According to r2SCAN+rVV10//rev-vdW-DF2, the reaction AlF* → Al* + F* on the Al/Ir-terminated IrAl(110) surface (remark: this method puts whole depositions too far uphill) has a surface reaction energy ΔE, each adsorbate in its own cell of 1.82 eV.

At the r2SCAN+rVV10 level, the reaction O-H* + MoCl5 → O-MoCl4* + HCl at a full inhibitor layer of butylphosphonic acid (bound by BuPO3H2 + OH* → PC4H10O3* + H2O; 3.3 per nm²), less one molecule per cell, on amorphous HfO2 surface with an OH density of 6.7 nm⁻² (1.19 nm² of surface per supercell) (remark: not checked against measurements; a product has no bond to the surface, and might desorb; one patch of a glass that a learned potential made; the separated products may be too high) shows an overall reaction energy, separated reactants to separated products of -0.90 eV.

At the optB88-vdW//rev-vdW-DF2 level, the reaction SiH3Cl* → SiH3* + Cl* on Si-terminated tetragonal MoSi2(112) (remark: not checked against measurements) shows a surface reaction energy ΔE, each adsorbate in its own cell of -1.19 eV.

According to r2SCAN+rVV10, the reaction AlMe3 → AlMe2* + Me* (AlMe3 = trimethylaluminium) at a full inhibitor layer of acetic acid (bound by AcOH → C2H3O2* + ½ H2; 7.4 per nm²), less one molecule per cell, on clean (110) surface of tungsten (1.48 nm² of surface per supercell) (remark: not checked against measurements; the inhibitors move aside, over an unknown barrier) has a reaction energy from the separated reactants to the adsorbed products of 0.67 eV.